Simulation summary

Task: estimate the RPBE result for a Si DB backed by three Si atoms near the Si(001)/HfO₂ interface (0.7 Å into the Si from interface 2, the lower (001) face of Si against HfO2, total charge 0, reaction: Si-H → H in one of that atom's back bonds) (remark: one path at one site in one model; the same calculation in HSE06 missed its lab check).
Answer: forward activation energy 1.15 eV

Q: What does HSE06 hybrid DFT give for a Ga DB backed by three N atoms near the interface of Si₃N₄ with the polar faces of GaN (0.6 Å into the GaN from interface 1, the Ga face, (0001), of GaN against Si3N4, total charge 0, reaction: Ga• + HF → Ga-F + H) (remark: one path at one site in one model; the released atom ends up bonded, not free; an end point may not be fully relaxed; the start is hardly a minimum; the climb out of an intermediate well exceeds this barrier; more than one step, with one saddle converged; not checked against measurements)?
A: The forward activation energy is 0.02 eV.

Task: estimate the HSE06 hybrid DFT result for an O vacancy near the interface of monoclinic HfO2(001) on amorphous SiO2 (0.8 Å into the monoclinic HfO2 from interface 2, total charge 0, reaction: among the atoms of the O vacancy + H2, a step that forms Hf-H) (remark: one path at one site in one model; a more direct path may be much lower; the start was held apart, and is no minimum; a doubtful saddle; no saddle lies above both ends; not checked against measurements).
Answer: forward activation energy 0.00 eV

Task: estimate the RPBE result for a regular Si-O bond near the interface of HfO2/nitrided SiO2 on Si(001) (1.4 Å into the amorphous SiO2 from interface 2, the first interface of SiO2 with HfO2, total charge 0, reaction: Si-O + H2 → Si-H + H-O) (remark: one path at one site in one model; an end point may not be fully relaxed; the path dips below its start; the reactants have a lower arrangement; not checked against measurements).
Answer: forward activation energy 2.00 eV and ΔE = E_final − E_initial 1.42 eV